{"compound": "Ti₂PdN", "space_group": "R-3m", "method": "MACE-MPA-0 (machine-learned potential)", "bulk elastic modulus [GPa]": 152}